DFT results

Crystal, Case, Method, Remark, Saddle-point energy relative to the isolated reactants [eV]
clean a-HfO2 surface, "reaction Mo(PhEt)2 → Mo(PhEt)* + PhEt (Mo(PhEt)2 = bis(ethylbenzene)molybdenum), 1.19 nm² supercell", HSE06-D3(BJ)//r2SCAN+rVV10, r2SCAN+rVV10 missed its lab check on barriers; a higher saddle may lie on the way; a lower path may exist; an unconfirmed saddle; one patch of a glass that a learned potential made, 0.07